First-principles data

La2TeS (R-3m) by vdW-DF3-opt1 → formation energy per atom -1.99 eV/atom
WPtS2Se2 (Pm) by r2SCAN+D3(BJ) (remark: doubtful: it includes the strain energy of another functional's geometry) → formation energy per atom -0.34 eV/atom
MgScS2 (R-3m) by HSE → formation energy per atom -1.72 eV/atom
Pb2HfNbO6 (Fm-3m) by MS1 (remark: doubtful: it includes the strain energy of another functional's geometry) → formation energy per atom -2.27 eV/atom
ReFe2Al (F-43m) by r2SCAN-L → formation energy per atom -0.06 eV/atom
Cd3Sn2Se2Te3 (C2/m) by PET-OMat-S (machine-learned potential) → formation energy per atom -0.36 eV/atom
Cu2ZnSiSSe3 (Cm) by PET-OMat-S (machine-learned potential) → formation energy per atom -0.43 eV/atom
Ba4As2S (Fd-3m) by PBEsol+D3(BJ) → formation energy per atom -1.40 eV/atom
V2Rh2GaAl (P-6m2) by optPBE-vdW → formation energy per atom -0.51 eV/atom
Ca2AlO4 (I4/mmm) by r²SCAN → formation energy per atom -3.00 eV/atom
La2Ru2GaSi (P4mm) by r²SCAN → formation energy per atom -0.71 eV/atom
Ca2YS3 (P-3m1) by GGA-PBEsol → formation energy per atom -2.20 eV/atom
anatase TiO2 (I41/amd) by RPA@r2SCAN → formation energy per atom -3.19 eV/atom [measured: formation enthalpy -939.7 kJ/mol (anatase, 298 K)]
Mn5InAl4 (P4/mmm) by BLYP (remark: doubtful: it includes the strain energy of another functional's geometry) → formation energy per atom -0.13 eV/atom
LiAg3Cd2Ge2S4Se4 (C2) by HSE → formation energy per atom -0.54 eV/atom
Pu2InGe (P4/mmm) by GGA-PBEsol (remark: not the ground state; doubtful) → formation energy per atom -0.46 eV/atom
Ag9Al5In (R3) by PET-OMAD-S (machine-learned potential) → formation energy per atom 0.01 eV/atom
Mo3NbSe8 (P-6m2) by MACE-MPA-0 (machine-learned potential) (remark: doubtful: it includes the strain energy of another functional's geometry) → formation energy per atom -0.70 eV/atom
Mg4La2NdAg4 (Immm) by SOGGA (remark: doubtful: it includes the strain energy of another functional's geometry) → formation energy per atom -0.18 eV/atom
LaPt2Al2 (P4/nmm) by r²SCAN → formation energy per atom -1.21 eV/atom
Zr2OF5 (I4/mmm) by r²SCAN → formation energy per atom -3.77 eV/atom
Zr6CuSn (Pm-3) by PET-OMAD-S (machine-learned potential) → formation energy per atom -0.20 eV/atom
FeTi2Ga2 (P4/mbm) by rSCAN (remark: doubtful: it includes the strain energy of another functional's geometry) → formation energy per atom -0.36 eV/atom
In3PSb2 (P4/mmm) by HSE → formation energy per atom 0.21 eV/atom
Nb2RuCo3 (R-3m) by MACE-MPA-0 (machine-learned potential) → formation energy per atom -0.16 eV/atom
In4Ga2Se5S (P3m1) by DFT-LDA (remark: doubtful: it includes the strain energy of another functional's geometry) → formation energy per atom -0.50 eV/atom
TaIr (Pnma) by HSE (remark: doubtful: it relaxed to a cell whose proportions differ from the given one's by over 8%) → formation energy per atom -0.77 eV/atom
Mn4CoIr3 (I4/mmm) by MACE-MPA-0 (machine-learned potential) → formation energy per atom -0.17 eV/atom
MgInB4 (P6/mmm) by mBEEF → formation energy per atom 0.21 eV/atom
Rb3TeO3F3 (R3) by r²SCAN → formation energy per atom -2.17 eV/atom
AuHg2AlSe4 (I-42m) by r²SCAN → formation energy per atom -0.40 eV/atom
niobium gallium carbide (R3m) by DFT-LDA → formation energy per atom -0.63 eV/atom